Simulation summary

| formula | system | theory | remark | Si 2p BE (vs. EF, calibrated to one measured line) [eV] |
|---|---|---|---|---|
| amorphous SiO2 between TiN(001) electrodes with 1.7 more O per nm² | Si atom (bonded to 3 O at 1.66 to 1.74 Å and 1 Ti at 2.78 Å; 1.2 Å from the defect's centre; 2.6 Å into the amorphous SiO2 from the electrode's outer plane) at an O vacancy (1.9 Å into the amorphous SiO2 from the electrode's outer plane) in a stack | r2SCAN ΔSCF | atoms' shifts narrowly missed their lab check; one small model of the interface; the oxide's binding energies are probably too high | 101.53 |
| Mo(110)/a-SiO2/Mo(110) stack with 1.8 extra O atoms per nm² | Si atom (bonded to 3 O at 1.65 to 1.71 Å and 1 C at 1.84 Å; bonded to the added C; 3.0 Å into the amorphous SiO2 from the electrode's outer plane) at C on O's site (1.4 Å outside the electrode's outer plane) in a stack | LAK ΔSCF on r2SCAN geometries | atoms' shifts narrowly missed their lab check; one small model of the interface; the stack has a lower, rebuilt form; the oxide's binding energies are probably too high | 102.13 |